Computed values

[DFT (r2SCAN)] monoclinic ZrO2 (space group P21/c), Cl on O's site next to Sc on Zr's site, charge 0, on the O site with 3 Zr at 2.05 to 2.16 Å (remark: such values missed their lab check): initial-state O 1s core-level binding-energy shift relative to the perfect crystal, averaged over 2 atoms 3.5 Å from the defect center = -0.02 eV, initial-state O 1s core-level shift ΔE_B with respect to the perfect crystal for the atom at 3.8 Å from the defect centre = 0.03 eV, initial-state O 1s core-level shift ΔE_B with respect to the perfect crystal for the atom at 3.9 Å from the defect centre = 0.00 eV, initial-state O 1s core-level binding-energy shift relative to the perfect crystal, averaged over 2 atoms 5.0 Å from the defect center = 0.20 eV, initial-state O 1s core-level shift ΔE_B with respect to the perfect crystal for the atom at 5.4 Å from the defect centre = 0.25 eV